Calculations on ordered Cd$_{1.5}$Zn$_{0.5}$In in #123 with DFT-HSE06 (remark: without LO-TO splitting) yield a highest-frequency Γ mode without LO–TO splitting of 124 1/cm.
With BLYP, we obtain for Cd$_2$HgIn$_3$Sb$_3$S$_3$ in #8 (remark: doubtful: it includes the strain energy of another functional's geometry) an energy of mixing ΔE$_{mix}$ (reference states: CdInSbS and HgInSbS, both in space group R3m) of -3.304 meV/atom.